Within TPSS, Ba2Bi2O2Te2S (C2/m, #12) (remark: doubtful: it includes the strain energy of another functional's geometry) is found to have an alloy formation enthalpy from the C2/m parent compounds Ba2Bi2O2S3 and Ba2Bi2O2Te3 of -16.03 meV/atom.